Computed values

At the HSE level, substitutional boron on the phosphorus site in zinc-blende InP (q = -2) shows a nearest-neighbor B–In distance (4 In atoms) of 2.26 Å and a harmonic boron–indium stretch constant for the 4 closest indium atoms of 7.4 eV/Å².